Simulation summary

| compound | symmetry | functional | formation energy from the elements [eV/atom] |
|---|---|---|---|
| PdTi7Ge16O48 | P2 | DFT-HSE06 | -2.04 |